Computed values

With LDA, we obtain for HfSSe₃Sn [P3m1] a calculated gap between filled and empty levels of 0.077 eV.